First-principles data

| formula | case | theory | remark | migration barrier into a neighboring Nb vacancy [eV] |
|---|---|---|---|---|
| Sn substituting for Nb in amorphous Ni₆₀Nb₄₀ | mean over sites | DFT (r2SCAN) | not checked against measurements; a learned potential made the glass; only 2 sites gave a value; sites were chosen for an easy hop of the host's atom | 0.46 |